DFT results

Cu2LiPd2 [Amm2, #38] was studied in DFT-r2SCAN, where its unscreened plasma frequency ωp from the r²SCAN functional equals 5.40 eV, its ρ(300 K) for 8 nm × 8 nm wire from r2SCAN equals 20.6 micro-ohm cm, its r2SCAN electron-phonon resistivity at 77 K in the Ziman approximation equals 0.77 micro-ohm cm, its Drude mean free time of electrons at 300 K from the r2SCAN functional equals 38.8 fs, its temperature coefficient of resistivity (TCR) due to electron-phonon scattering at 300 K, calculated with r2SCAN equals 0.360 % per K and its resistivity ratio of the least conductive to the most conductive direction at the r2SCAN level equals 1.12.
AcZnIn [P63mc] (spin-orbit: if heavy) was studied in the bands' velocities (r²SCAN, with PBEsol's spin-orbit correction), where its unscreened plasma frequency ωp from the r²SCAN functional equals 1.63 eV.
Within the bands' velocities (r²SCAN, with PBEsol's spin-orbit correction), AcAl2Cd2 [I4/mmm, #139] (spin-orbit: if heavy) is found to have an unscreened plasma frequency ωp from the r²SCAN functional of 4.50 eV.
Ga2In7Ni9 [P-62m, #189] was studied in DFT-r2SCAN, where its unscreened plasma frequency ωp from the r²SCAN functional equals 5.09 eV, its ρ(300 K) for 8 nm × 8 nm wire from r2SCAN equals 7.5 micro-ohm cm, its r2SCAN electron-phonon resistivity at 77 K in the Ziman approximation equals 1.42 micro-ohm cm, its Drude mean free time of electrons at 300 K from the r2SCAN functional equals 21.3 fs, its temperature coefficient of resistivity (TCR) due to electron-phonon scattering at 300 K, calculated with r2SCAN equals 0.360 % per K and its maximum-to-minimum directional resistivity ratio equals 8.49.
C3Hf4 [C2/m, #12] (spin-orbit: if heavy) was studied in the bands' velocities (r²SCAN, with PBEsol's spin-orbit correction), where its unscreened plasma frequency ωp from the r²SCAN functional equals 3.87 eV.
Within the bands' velocities (r²SCAN, with PBEsol's spin-orbit correction), Cu2GaTe4Zn [I-42m, #121] (spin-orbit: if heavy) is found to have an unscreened plasma frequency ωp from the r²SCAN functional of 2.77 eV.
Within DFT-r2SCAN, Mg2HfIr2Ag [P-3m1] is found to have an unscreened plasma frequency ωp from the r²SCAN functional of 3.98 eV, a ρ(300 K) for 8 nm × 8 nm wire from r2SCAN of 39.9 micro-ohm cm, a r2SCAN electron-phonon resistivity at 77 K in the Ziman approximation of 3.28 micro-ohm cm, a Drude mean free time of electrons at 300 K from the r2SCAN functional of 17.0 fs, a temperature coefficient of resistivity (TCR) due to electron-phonon scattering at 300 K, calculated with r2SCAN of 0.356 % per K and a resistivity ratio of the least conductive to the most conductive direction at the r2SCAN level of 1.05.
CaNbO3 [Pnma] was studied in DFT-r2SCAN, where its unscreened plasma frequency ωp from the r²SCAN functional equals 4.06 eV, its ρ(300 K) for 8 nm × 8 nm wire from r2SCAN equals 35.9 micro-ohm cm, its Ziman resistivity ρe-ph at T = 77 K equals 1.58 micro-ohm cm, its Drude mean free time of electrons at 300 K from the r2SCAN functional equals 12.4 fs, its temperature coefficient of resistivity (TCR) due to electron-phonon scattering at 300 K, calculated with r2SCAN equals 0.463 % per K and its resistivity ratio of the least conductive to the most conductive direction at the r2SCAN level equals 1.25.
Within the bands' velocities (r²SCAN, with PBEsol's spin-orbit correction), B2Pt3 [R-3c, #167] (spin-orbit: if heavy) is found to have an unscreened plasma frequency ωp from the r²SCAN functional of 4.75 eV.
Te4Y3 [R-3m, #166] (spin-orbit: if heavy) was studied in the bands' velocities (r²SCAN, with PBEsol's spin-orbit correction), where its unscreened plasma frequency ωp from the r²SCAN functional equals 2.35 eV.
Within the bands' velocities (r²SCAN, with PBEsol's spin-orbit correction), AuLa5Te4 [I4/mmm, #139] (spin-orbit: if heavy) is found to have an unscreened plasma frequency ωp from the r²SCAN functional of 2.48 eV.
Within DFT-r2SCAN, B6NbTi2 [P6/mmm, #191] is found to have an unscreened plasma frequency ωp from the r²SCAN functional of 5.92 eV, a ρ(300 K) for 8 nm × 8 nm wire from r2SCAN of 19.0 micro-ohm cm, a Ziman resistivity ρe-ph at T = 77 K of 0.29 micro-ohm cm, a Drude mean free time of electrons at 300 K from the r2SCAN functional of 20.2 fs, a temperature coefficient of resistivity (TCR) due to electron-phonon scattering at 300 K, calculated with r2SCAN of 0.513 % per K and a resistivity ratio of the least conductive to the most conductive direction at the r2SCAN level of 1.10.
BiSb2Sc3 [P6_3/mmc, #194] was studied in the bands' velocities (r²SCAN, with PBEsol's spin-orbit correction), where its unscreened plasma frequency ωp from the r²SCAN functional equals 2.24 eV.
Within DFT-r2SCAN, C2Nd2Re [Pnma, #62] is found to have an unscreened plasma frequency ωp from the r²SCAN functional of 2.42 eV, a ρ(300 K) for 8 nm × 8 nm wire from r2SCAN of 74.3 micro-ohm cm, a r2SCAN electron-phonon resistivity at 77 K in the Ziman approximation of 11.42 micro-ohm cm, a Drude mean free time of electrons at 300 K from the r2SCAN functional of 12.5 fs, a phonon-limited (1/ρ)(dρ/dT) at T = 300 K of 0.378 % per K and a resistivity ratio of the least conductive to the most conductive direction at the r2SCAN level of 2.35.
Hf2Te [C2/m, #12] was studied in DFT-r2SCAN, where its unscreened plasma frequency ωp from the r²SCAN functional equals 2.11 eV, its ρ(300 K) for 8 nm × 8 nm wire from r2SCAN equals 84.4 micro-ohm cm, its r2SCAN electron-phonon resistivity at 77 K in the Ziman approximation equals 23.74 micro-ohm cm, its Drude mean free time of electrons at 300 K from the r2SCAN functional equals 9.5 fs, its temperature coefficient of resistivity (TCR) due to electron-phonon scattering at 300 K, calculated with r2SCAN equals 0.345 % per K and its resistivity ratio of the least conductive to the most conductive direction at the r2SCAN level equals 3.24.
Ir8Lu3MgSc4 [P4/mmm, #123] was studied in DFT-r2SCAN, where its unscreened plasma frequency ωp from the r²SCAN functional equals 4.71 eV, its ρ(300 K) for 8 nm × 8 nm wire from r2SCAN equals 13.1 micro-ohm cm, its r2SCAN electron-phonon resistivity at 77 K in the Ziman approximation equals 0.44 micro-ohm cm, its τ_Drude(300 K) equals 85.4 fs, its temperature coefficient of resistivity (TCR) due to electron-phonon scattering at 300 K, calculated with r2SCAN equals 0.361 % per K and its resistivity ratio of the least conductive to the most conductive direction at the r2SCAN level equals 1.01.